DFT results

* GaAg₂YS₄ [#1], F replacing S (F_S), site 1a at 0.88 0.36 0.27, in the growth that favours it most: r²SCAN with HSE06 band edges defect formation energy at the valence band maximum (q = +1) 0.42 eV, defect formation energy at the valence band maximum (q = -1) 3.00 eV
* MgCu₂SiS₄ [#121], (105) facet, Cu-terminated, with S and Mg beneath, from the bulk band edges: HSE06 hybrid DFT valence band maximum below the vacuum level 5.9 eV
* ordered Cd₀.₅Zn₀.₅S [#115], Cd on the Zn site (Cd_Zn), in the growth that favours it most: r²SCAN with HSE06 band edges defect formation energy at the valence band maximum (q = 0) 0.01 eV
* yttrium oxide, vacancy-assisted diffusion of substitutional Cl on O sites, bixbyite, q=+1: RPA+ on HSE06's orbitals (remark: At the highest saddle the closed shell isn't the lowest electronic state; If the spin changes on the way, to 2 unpaired electrons, the barrier in r2SCAN could be as low as 2.29 eV; this method missed its lab check) ΔE_m for three-dimensional migration 2.49 eV
* farringtonite-type cobalt phosphate [#14], (001) facet, terminated by half a layer of Co, with O beneath, from the bulk band edges: r²SCAN+U valence band maximum below the vacuum level 6.9 eV
* SrAg2S2 [P-3m1], (0001) surface, ending in Ag over S: r2SCAN meta-GGA calculated band gap at the surface 0.93 eV
* Ag2SO3 [P21/c]: r²SCAN with HSE06 band edges (remark: only lower bounds) p-type doping limit above the VBM 0.14 eV, n-type doping limit (E_CBM − E_F) 2.21 eV
* C₁₂H₁₆CaK₂N₁₂O₁₆ [#12], (221̄) facet, terminated by HO (out of HON), with H (out of C₂H₂ON), CN (out of CHN), HO₂, half a layer of K₂C₂, HON, H (out of CHN), C₂HON (out of C₂H₂ON), N (out of HON) and CHON beneath, from the bulk band edges: r²SCAN+rVV10 conduction band minimum below the vacuum level 1.6 eV
* MnPd12Ag3 [P4/mmm]: r2SCAN meta-GGA minimum manganese–palladium bond distance d_min 2.74 Å, closest Pd–Pd contact distance 2.74 Å, minimum palladium–silver bond distance d_min 2.79 Å
* ordered In₀.₁₂₅Ga₀.₈₇₅N [#8], Mg replacing Ga (Mg_Ga), site 2a at 0.09 0 0.67: r²SCAN with HSE06 band edges (remark: further charges may be stable) (0/-) defect level above the top of the valence band 0.20 eV, (0/-) defect level below the bottom of the conduction band 2.50 eV
* CdMg₅S₆ [#12], Al replacing Mg (Al_Mg), site 2a at 0 0 0, in the growth that favours it most: r²SCAN with HSE06 band edges E_form (E_F at midgap) 0.05 eV
* yttrium sulfide [#62], Y interstitial (Yᵢ), in the growth that favours it most: r²SCAN with HSE06 band edges (remark: further charges may be stable) defect formation energy at the valence band maximum (q = +3) -0.73 eV, defect formation energy at the valence band maximum (q = +2) 0.52 eV, defect formation energy at the valence band maximum (q = +1) 1.89 eV, defect formation energy at the valence band maximum (q = 0) 3.32 eV